With DFT (r2SCAN), we obtain for intermetallic FeGa₄ [Im-3m] an in-plane strain for the best simple symmetry-conserving match to (111)-oriented GaAs of 2.2 %.